The reaction Hf(acac)3* + F* → Hf vacancy + HfF(acac)3(g) at a top Hf atom (originally bonded to 6 F; already out on the surface, 6.3 Å from its lattice site) on fluorinated m-HfO2(-111), F areal density 18.3 × 10¹⁴ cm⁻² (restructured surface, 1.31 nm² supercell) was studied in HSE06-D3(BJ)//r2SCAN+rVV10 (remark: not checked against measurements; crowded by its periodic images; the surface has many rebuilt forms, and lower ones may exist; the surface is metastable, as it has a lower form), where its E_des of the etch product equals 4.27 eV.

The reaction Al(tfac)* + 2 F* → Al vacancy + AlF2(tfac)(g) (tfac = trifluoroacetylacetonate) at a top Al atom (originally bonded to 5 F) on fivefold-coordinated site on the α-AlF3 (01-12) surface (cell area 1.92 nm²) was studied in HSE06-D3(BJ)//r2SCAN+rVV10 (remark: not checked against measurements), where its E_des of the etch product equals 5.41 eV.